Calculated properties

Within PET-MAD-S 1.6 (machine-learned potential), In₄CN₃ [Pm3̄m] is found to have a shear modulus (Hill average) of 90.00 GPa, a Young's modulus (Hill average) of 230.4 GPa, an elastic constant C11 of 270.0 GPa, an elastic constant C12 of 126.7 GPa, an elastic constant C44 of 104.8 GPa and a Poisson's ratio (Hill average) of 0.280.
SnSrNa₂O₄ [P6̄m2] (+1.6% uniaxial strain along [0001], other dimensions held) was studied in HSE06@PBE, where its computed band gap equals 1.76 eV.